PBE+U predicts that the barium scandium iron oxide Ba3ScFeO6 (R-3c) has a volume of 15.8 Å³ per atom.